Simulation summary

* elementary step CH3C(CH3)NH* → CH3C(CH3)N* + H* at the Co/Si-terminated (100) surface of CoSi: optB88-vdW//rev-vdW-DF2 (remark: not checked against measurements) surface reaction energy ΔE, each adsorbate in its own cell 0.09 eV